DFT results

[DD-RSH-CAM] rutile MgF2 (P42/mnm), Si on F's site: distance from the Si atom to its nearest neighbour, Mg (charge -3) = 2.41 Å, displacement of the Si atom from the lattice site (charge -3) = 1.37 Å
[LC-ωPBE-D3(BJ)/SMD//B3LYP-D4] Si-Si bond cleavage in SiH₂(OH)-SiH₂SiH₃ (a cluster model of silicon) by HF₂⁻ in aqueous solution, 3 extra explicit H2O, [etchant] = 1 M, associative pathway (remark: this method missed its lab check): Gibbs energy of the reactant complex relative to the separated reactants (25 °C) = 22.5 kJ/mol, Gibbs energy of the first transition state relative to the separated reactants (Si-F forms, 25 °C) = 54.6 kJ/mol, Gibbs energy of the first intermediate relative to the separated reactants (adduct, 25 °C) = 35.5 kJ/mol, Gibbs energy of the second transition state relative to the separated reactants (Si-Si breaks, 25 °C) = 77.1 kJ/mol, Gibbs energy of the second intermediate relative to the separated reactants (with the bond broken and a new group on the center, 25 °C) = 63.6 kJ/mol, Gibbs energy of the third transition state relative to the separated reactants (2 H transfers, 25 °C) = 65.9 kJ/mol
[r2SCAN+rVV10] clean Cu(111) surface, inhibitor layer of acetylacetone (enol) (bound by Hacac → C5H7O2* + ½ H2), 0.7 molecules per nm² in a 1.48 nm² surface cell: fraction of the surface covered by the molecules' van der Waals spheres = 0.21, diameter of the widest opening = 9.5 Å, mean height of the molecules' top atoms above the surface = 4.6 Å
[RPBE//r2SCAN+rVV10] restructured amorphous Ta₂O₅ surface bearing OH groups following uptake of 4.7 HF per nm², reaction HF(g) → HF(surface, split or whole), 1.27 nm² supercell (remark: not checked against measurements; a rebuilt layer, which a real surface needn't reach; one patch of a glass that a learned potential made): mean reaction energy (from zero up to this coverage) = -0.84 eV, mean reaction energy (from 3.1 per nm² up to this coverage) = -0.48 eV
[ωB97M-V/SMD//B3LYP-D4 with 12 explicit outer waters] solution-phase exchange [TaO(OH)₄(H₂O)]⁻ + H₂O₂ ⇄ [Ta(O₂)(OH)₄(H₂O)]⁻ + H₂O (solvent: water), ligand, in any protonation state: peroxide (remark: not checked against measurements, and ωB97M-V/SMD's mean absolute error on binding constants is 1.8 log units): log10 of the equilibrium constant at 25 °C = 6.3, standard Gibbs energy of reaction at 25 °C = -36.2 kJ/mol
[r2SCAN ΔSCF on r2SCAN+rVV10 geometries] clean Mo(110) surface, surface Mo atom (bonded to 10 Mo, and to O of the adsorbate; level with the adsorbate-free surface's top heavy atom; one of 3 alike) beside intact adsorbed CF3COOH, θ = 0.89 nm⁻² (remark: its lab check passed, but had no case like this): core-level Mo 3d5/2 binding energy (from the Fermi level, calibrated to one measured line) = 227.85 eV, core-level Mo 3d5/2 binding-energy shift (relative to the substrate's own line) = -0.04 eV, initial-state part of the Mo 3d5/2 shift (relative to the substrate's own line) = 0.11 eV, final-state (screening) part of the Mo 3d5/2 shift (relative to the substrate's own line) = -0.15 eV
[r2SCAN ΔSCF on r2SCAN+rVV10 geometries] α-cristobalite SiO₂(101) slab with single (Q3) silanols at a coverage of 4.9 nm⁻², surface O atom (bonded to Si, and to Hf of the adsorbate; 0.3 Å below the adsorbate-free surface's top heavy atom) beside the adsorbed product of the step Hf-O-H* + Ti(OMe)4 → Hf-O-Ti(OMe)3* + MeOH (earlier: HfCl4 binds at O-H and loses Cl as HCl, then H2O replaces the grafted group's Cl with OH, releasing HCl (three times)), θ = 0.61 nm⁻² (remark: its lab check passed, but had no case like this; the product may have lower forms): core-level O 1s binding energy (from the vacuum level of the adsorbate-free surface, calibrated to one measured line) = 536.74 eV, core-level O 1s binding-energy shift (relative to the substrate's own line) = -1.23 eV, initial-state part of the O 1s shift (relative to the substrate's own line) = -0.66 eV, final-state (screening) part of the O 1s shift (relative to the substrate's own line) = -0.57 eV
[rev-vdW-DF2] H₂* → 2 H* on Si-terminated tetragonal WSi₂(112): H-H distance in the transition state (breaking bond) = 0.95 Å, magnitude of the transition state's imaginary frequency (rigid slab) = 847 cm-1, net Bader charge on the adsorbate in the transition state = -0.29 e, zero-point correction to the forward barrier = -0.01 eV
[r2SCAN+rVV10] pseudomorphic rhenium on the bare (0001) surface of θ-phase TaN terminated by tantalum (remark: this method missed its lab check on wetting; the slab's magnetism may be an artefact): energy per atom to add monolayer 1 from the unstrained bulk metal (negative if it wets) = 0.25 eV, energy per atom to add monolayer 2 from the unstrained bulk metal = -0.02 eV, energy per atom to add monolayer 3 from the unstrained bulk metal = 0.32 eV, change in surface energy from the first monolayer, against the bulk metal = 0.53 J/m², binding energy per atom of the first monolayer against free atoms (positive if bound) = 7.71 eV
[HSE06] 2H-MoSe₂, Ge incorporated on the Mo sublattice (Ge_Mo): distance from the Ge atom to its nearest neighbour, Se (charge -1) = 2.50 Å, displacement of the Ge atom from the lattice site (charge -1) = 0.07 Å, distance from the Ge atom to its nearest neighbour, Se (charge -2) = 2.51 Å, displacement of the Ge atom from the lattice site (charge -2) = 0.07 Å
[HSE06 ΔSCF on r2SCAN geometries] amorphous In-Ga-Zn oxide (In:Ga:Zn = 2:1:1), O atom (neighbours Ga at 1.86 Å (which has 4 O), Ga at 1.87 Å (4 O), In at 2.12 Å (6 O)), defect-free, quenched sample 2 (remark: not checked against measurements; a learned potential made the glass): core-level O 1s binding-energy shift (relative to its element's mean in the defect-free film) = 0.41 eV
[r2SCAN+rVV10] amorphous HfO₂ with 6.7 OH per 100 Å² of surface, reaction O-H* + Hf(MeCp)2Me(OMe) → O-Hf(MeCp)2Me* + MeOH (Hf(MeCp)2Me(OMe) = methoxo(methyl)bis(methylcyclopentadienyl)hafnium) at a full inhibitor layer of butanethiol (bound by BuSH + OH* → C4H9S* + H2O; 3.3 per nm²), surface cell area 1.19 nm² (remark: not checked against measurements; a surface atom is drawn up, over an unknown barrier; one patch of a glass that a learned potential made): reaction energy (from the separated reactants to the adsorbed products) = 0.62 eV
[PBEsol] anatase (TiO₂), migration of the In interstitial, path: the lowest for long-range travel, charge +3 (remark: not checked against measurements): lowest principal value of the saddle's elastic dipole less the ground state's orientation average (positive if it expands the crystal) = -18.7 eV, middle principal value of the saddle's elastic dipole less the ground state's orientation average (positive if it expands the crystal) = -5.1 eV, highest principal value of the saddle's elastic dipole less the ground state's orientation average (positive if it expands the crystal) = 1.3 eV
[PBEsol ΔSCF on r2SCAN+rVV10 geometries] bare C54-TiSi2(001), surface Si atom (bonded to 3 Ti, and to C and Co of the adsorbate; 0.2 Å above the adsorbate-free surface's top heavy atom) beside reacted CoCp(CO)2 (split into C5H5Co (on Si and Ti), CO (on Ti) and CO (on Si and Ti)), coverage 0.64 per nm² (remark: its lab check passed, but had no case like this; the thin slab distorts; the surface is metastable, as it has a lower form; other products may be lower): core-level Si 2p3/2 binding energy (from the Fermi level, calibrated to one measured line) = 99.37 eV, core-level Si 2p3/2 binding-energy shift (relative to the substrate's own line) = 0.21 eV
[rev-vdW-DF2//r2SCAN+rVV10] amorphous Al₂O₃ with 7.2 OH per 100 Å² of surface, reaction MoCl5 → MoCl4* + Cl* at a full inhibitor layer of 1,3-diisopropylimidazol-2-ylidene (bound by IiPr → IiPr*; 0.9 per nm²), surface cell area 1.11 nm² (remark: not checked against measurements; a product has no bond to the surface, and might desorb; a surface atom is drawn up, over an unknown barrier; one patch of a glass that a learned potential made; the slab has a lower form): reaction energy (from the separated reactants to the adsorbed products) = -2.05 eV
[HSE06] β-Ga₂O₃ (C2/m, #12), Fe incorporated on the Ga sublattice (Fe_Ga), defect charge 0, S = 5/2, Ga position (6 × O, d_avg = 2.00 Å), ~Cs point symmetry: net spin on all the Fe atoms = 4.31 electrons, net spin on all the Ga atoms = 0.04 electrons, net spin on all the O atoms = 0.65 electrons
[ωB97M-V//ωB97X-D3(BJ)] gas-phase DEA reaction InHFCl + e⁻ → InHCl⁻ + F (remark: not checked against measurements): thermochemical threshold energy at 0 K = 2.61 eV
[scalar-relativistic r2SCAN] free pair of neutral arsenic and rubidium atoms, for the lowest-energy unrestricted determinant found: expectation value of S² (1.3 Å apart) = 0.00, expectation value of S² (1.4 Å apart) = 0.00, expectation value of S² (1.5 Å apart) = 0.00, expectation value of S² (1.6 Å apart) = 0.00, expectation value of S² (1.8 Å apart) = 0.00, expectation value of S² (2 Å apart) = 0.00
[PBE0-D3(BJ)//ωB97X-D3(BJ)] gaseous TaH, name: tantalum monohydride (remark: not checked against measurements; includes a large, rough spin-orbit shift; a ground state's spin is unsure): vertical ionization energy = 7.09 eV, adiabatic ionization energy = 7.09 eV
[ωB97M-V//ωB97X-D3(BJ)] gas-phase abstraction Mo(N(CH3)2)4 + OH → Mo(CH3NCH2)(N(CH3)2)3 + H2O (remark: this method missed its lab check on activation energies; spin-contaminated; part of the path wasn't followed, so the barrier may be higher): activation enthalpy at 298 K (from separated reactants, doublet path) = -136.6 kJ/mol
[rev-vdW-DF2//r2SCAN+rVV10] rearranged form of fluorinated monoclinic ZrO2(-111), with F, after adsorbing 4.5 HF per nm², removal of one surface atom as ZrF4(g), 1.33 nm² cell (remark: not checked against measurements; a rebuilt layer, which a real surface needn't reach; an upper bound): removal energy (at the easiest site found, with any ligands taken from the surface) = 2.03 eV
[HSE06 at r2SCAN's lattice] diamond cubic Si, C–Co defect pair (C_Si–Coᵢ), orthorhombic C_2v center, charge q = 0 (remark: further local modes may be missing): mean distance from C to 4 Si neighbours (for the defect's C, 64-site cell, one k-point) = 1.994 Å
[r2SCAN] AlTi₂C (P6₃/mmc, #194), migration of the Ag interstitial: magnetic moment of Ag (at the transition state) = 0.0 μB, relaxation volume (at the transition state) = 14.5 Å³, shortest Ag-Al distance (at the transition state) = 2.31 Å, shortest Ag-Ti distance (at the transition state) = 2.62 Å
[r2SCAN-D4//PBE0-D3(BJ)] gas-phase reaction Mo(C2H4)(CO)5 → Mo(CO)5 + C2H4 (remark: this method missed its lab check): bond dissociation enthalpy at 298 K = 117.5 kJ/mol
[r2SCAN+rVV10] W(NtBu)2(NMe2)2 adsorbed on Si0.5Ge0.5(100)-(2×1), with one H on each dimer atom, coverage 0.41 × 10¹⁴ cm⁻², molecular state (remark: one random arrangement of the alloy): shortest nonbonded distance from adsorbate H to surface Si = 3.06 Å
[HSE06 on r2SCAN geometries] GaN (P6₃mc, #186), P_N at an (a+c)-type threading mixed dislocation, b = (1/3)⟨11-23⟩, u = [0001], gliding on (11̄00), lowest-energy core of those found, linear defect density 1/(10.4 Å) (remark: the same calculation in r2SCAN missed its lab check in Si; the core shifts or is rebuilt, so it depends on the defects' spacing; may not be converged with the cell's size): binding energy to the dislocation (positive if they attract, charge 0) = 3.17 eV
[ωB97X-D3(BJ)] reactant complex of the gas-phase ligand exchange Ni(tmeda)Cl2 + AlH(CH3)2 → NiH(tmeda)Cl + Al(CH3)2Cl, triplet; tmeda: tetramethylethylenediamine: Ni-Cl distance (bond that the reaction breaks) = 2.28 Å, Ni-Cl Mayer bond order (bond that the reaction breaks) = 0.65, Al-H distance (bond that the reaction breaks) = 1.62 Å, Al-H Mayer bond order (bond that the reaction breaks) = 0.84, Ni-H distance (bond that the reaction forms) = 3.89 Å, Ni-H Mayer bond order (bond that the reaction forms) = 0.00
[PBEsol on r2SCAN geometries] Ru (P6₃/mmc, #194), Cr substituting for Ru at the I1 intrinsic stacking fault on (0001) (remark: not checked against measurements; this method finds another magnetic state): segregation energy (on the site nearest the fault plane, negative if bound) = 0.087 eV
[r2SCAN+rVV10] SiH3(NiPr2) adsorbed on bare Pt(111), coverage 0.94 per nm², reacted: split into SiC6H14N (on Pt) and 3 × H (on Pt), 3 Si-H bonds opened (remark: this method missed its lab check; other products may be lower): reactive adsorption energy from the gas (negative if exothermic) = -4.99 eV
[r2SCAN] amorphous In-Zn oxide (In:Zn = 1:3), O atom (bonded to 2 In and 2 Zn; 2.82 Å from the defect) at an O vacancy holding one H (charge -1; as H on metal; the missing O was bonded to 3 In and 1 Zn; nearest metals In at 1.7 Å, Zn at 2.0 Å, Zn at 2.2 Å, Zn at 2.7 Å and Zn at 3.0 Å) (remark: such values missed their lab check; a learned potential made the glass; it may ionize in a larger cell; metals trap two of the electrons, and in HSE06 such forms are almost never as stable as charge +1): quadrupole coupling C_Q of ¹⁷O = 1.90 MHz, field-gradient asymmetry η = 0.86
[PBE0-D3(BJ)] gaseous Cu(dmae), dmae: 2-dimethylaminoethoxo: dipole moment = 5.30 D, HOMO energy = -5.18 eV, calculated HOMO-LUMO gap = 3.73 eV, zero-point energy = 377.4 kJ/mol, standard entropy at 298 K = 379 J/(mol K), harmonic wavenumber of the strongest infrared band = 2889 cm-1
[scalar-relativistic r2SCAN] free pair of neutral chromium and manganese atoms, lowest state found, head-on (180° c.m. scattering), c.m. energies (remark: not checked against measurements): distance of closest approach (at 1000 eV) = 0.509 Å, distance of closest approach (at 3000 eV) = 0.3456 Å